Calculated properties

harmonic transition-state theory on optB88-vdW//rev-vdW-DF2 predicts that the reaction Al(acac)(CH3)2* → Al(acac)(CH3)* + CH3* on Al/Rh-terminated RhAl(110) (acac: acetylacetonate) (remark: the same calculation in rev-vdW-DF2 missed its lab check on barriers; the saddle has no imaginary mode on a rigid slab; an earlier saddle may be higher) has a log10 of the rate constant of the forward reaction in s⁻¹ at 200 °C of 9.5, a log10 of the rate constant of the forward reaction in s⁻¹ at 300 °C of 10.0, a log10 of the rate constant of the forward reaction in s⁻¹ at 400 °C of 10.4, a log10(k_rev/s⁻¹) at 300 °C, per site at unit coverages of 7.0 and a log10 of the reactive sticking probability at 300 °C of 0.0.

LAK on r2SCAN geometries predicts that a Zn atom (neighbours O at 1.88, 1.96, 2.09 and 2.15 Å; nearest metal Zn at 2.66 Å; 4.24 Å from the defect) at interstitial H (charge 0; as H on metal; nearest metals Zn at 1.7 Å, Zn at 1.8 Å, Zn at 2.4 Å, Zn at 2.7 Å and Zn at 3.4 Å) in amorphous GaZnO_x (Ga/Zn = 1/5) (remark: a learned potential made the glass; the structure isn't a minimum in HSE06; the isotropic part lacks core polarization; this form is never the stable one in HSE06) has a ⁶⁷Zn isotropic hyperfine parameter A_iso of -7.4 MHz, a ⁶⁷Zn hyperfine coupling A_xx (smallest-magnitude principal value) of -4.3 MHz, a principal ⁶⁷Zn HFCC (middle in magnitude) of -8.0 MHz and a ⁶⁷Zn hyperfine coupling A_zz (largest-magnitude principal value) of -9.8 MHz.

r2SCAN+rVV10 gives HfO2 in the polar orthorhombic Pca2_1 phase ((111) film, equibiaxial strain +1%, single domain, long axis labelled 1, polarization axis labelled 3 with its sense taken from the fluorite parent) (remark: not checked against measurements) an e33 of -1.34 C/m², an e31 of -1.89 C/m², an e32 of -1.49 C/m², an e15 of -0.31 C/m² and an e24 of 0.63 C/m².

r2SCAN+rVV10 predicts that the etch step *RuF4 + *F → RuF5(g) (the Ru is an adatom, and takes F from the terrace) on Ru(0001) with 8.9 F per nm² on its terrace (1.01 nm² cell) has a ZPE correction to E_a, referenced to the start of the path of -0.02 eV.

r2SCAN+rVV10 gives 3L-MoSe2 in the AbA-BcB-AbA configuration (stacking order: bottom → top, anions: uppercase) (remark: not checked against measurements) a calculated VBM–CBM gap of 1.20 eV.

HSE06 on r2SCAN+rVV10 geometries gives a (10-10) 180° domain wall decorated with a nitrogen vacancy in wurtzite AlN (zigzag IDB*, +4% biaxial strain perpendicular to c, q = +1, 94 Å² of wall per defect, moving wall constrained to stay flat) (remark: not checked against measurements) an E_b of the pristine domain wall (same wall area) of 1.975 eV.

ωB97M-V//ωB97X-D3(BJ) gives gaseous PN (name: phosphorus mononitride) (remark: not checked against measurements) an adiabatic IP of 11.86 eV, an electron affinity at the fixed neutral geometry of 0.03 eV, an electron affinity E(optimized neutral) − E(optimized anion) of 0.13 eV and a VDE (anion) of 0.23 eV.

HSE06 predicts that the Si_F defect in rhombohedral yttrium oxyfluoride in R-3m (remark: a charge may not be stable; the host's gap may be too narrow) has an ε(−/2−) − E_v of 5.46 eV, an E_c − ε(−/2−) of 1.17 eV, an ε(2−/3−) − E_v of 5.63 eV and an E_c − ε(2−/3−) of 1.00 eV.

PBE0-D3(BJ)//ωB97X-D3(BJ) predicts that GaCl2(AsH3) → GaCl2 + AsH3 (gas phase) (remark: not checked against measurements) has a BDE at 0 K of 0.40 eV.

RPBE//rev-vdW-DF2 gives the reaction SiClI2* → SiClI* + I* on Si-terminated IrSi(011) (axes b < a < c) an activation energy (E_a) relative to the adsorbed reactant state of 0.06 eV.

r2SCAN-D4//ωB97X-D3(BJ) predicts that the gas-phase dissociative ionization e⁻ + iPrCp → C8H10⁺ (SMILES CC(C)C1=CC=C[C]1) (rearranged) + H + 2 e⁻ (parent molecule: isopropylcyclopentadienyl radical) (remark: not checked against measurements) has a 0 K thermochemical threshold energy of 11.83 eV.

DD-RSH-CAM gives the Cr_i defect in 3R-molybdenum(IV) sulfide a nearest-neighbour Cr–S distance, charge state +2 of 2.41 Å, a nearest-neighbour Cr–S distance, charge state +1 of 2.41 Å and a nearest-neighbour Cr–S distance, charge state 0 of 2.42 Å.

r2SCAN+rVV10 gives tetragonal (P42/nmc) Hf0.5Zr0.5O2 with Te on 12.5% of the cation sites (stress-free, one quasi-random Hf14Zr14Te4O64 cell) (remark: this method missed its lab check; the tetragonal cell is distorted, and is tetragonal only on average; the cell is held, and may deform if free; functionals disagree widely) a mean strain-clamped static permittivity, electronic plus ionic of 50.5, a smallest principal component of the clamped static dielectric tensor of 26.8, a middle principal static relative permittivity at fixed strain of 52.8 and a largest principal low-frequency dielectric constant, clamped (fixed strain) of 71.8.

ωB97X-D3(BJ) predicts that the gas-phase reaction SiCl(CH3)3 + Si(O)(OSiH3)3 → SiCl(CH2)(CH3)2 + Si(OH)(OSiH3)3 (second reactant: a molecular model of a non-bridging oxygen, which is an Si-O radical; surface modeled: silica) has a 298 K reaction entropy at 1 bar of 8.4 J/(mol K) and a change in zero-point energy on reaction of -4.7 kJ/mol.

scalar-relativistic r2SCAN predicts that an isolated pair of neutral Kr and Nb atoms (lowest electronic state found) has a ΔE from the lowest to the next-lowest electronic configuration found at R = 0.3 Å of 0.28 eV, a ΔE from the lowest to the next-lowest electronic configuration found at R = 0.45 Å of 0.26 eV, a ΔE from the lowest to the next-lowest electronic configuration found at R = 0.6 Å of 0.11 eV, a ΔE from the lowest to the next-lowest electronic configuration found at R = 0.7 Å of 0.02 eV, a ΔE from the lowest to the next-lowest electronic configuration found at R = 0.8 Å of 0.47 eV and a ΔE from the lowest to the next-lowest electronic configuration found at R = 0.9 Å of 0.64 eV.

CCSD(T)//PBE0-D3(BJ) predicts that the gas-phase reaction TiCp(OMe)3 + H2O → Ti(OH)(OMe)3 + CpH (remark: not checked against measurements; the barrier from the reactants' complex may be much higher) has an apparent enthalpy barrier of the single step at 298 K, relative to infinitely separated reactants of 87.8 kJ/mol.